Calculated properties

HSE06 gives a Zn atom (bonded to 5 O at 2.00 to 2.27 Å; bonded to the added O; 5.8 Å into the amorphous InGa3Zn2O8 from the interface) at interstitial O (charge 0; 6.4 Å into the amorphous InGa3Zn2O8 from the interface) in a stack of amorphous Al2O3 film on amorphous InGa3Zn2O8 (remark: one small model of the interface; includes a wider rearrangement of the stack; atoms move off their sites) an IAO atomic charge of zinc in the electronic ground state of 1.53 e.